Simulation summary

| formula | case | theory | remark | transition level above valence band of amorphous Y2O3 (+1/0) [eV] |
|---|---|---|---|---|
| vacant O site near the boundary between non-crystalline Y2O3 and non-crystalline SiO2 | 2-coordinated site (all Si) in amorphous SiO2, 5.6 Å away from interface 1 | TASK | one site in one model; one charge is only metastable; includes a wider rearrangement of the stack; the same calculation in HSE06 missed its lab check | -0.02 |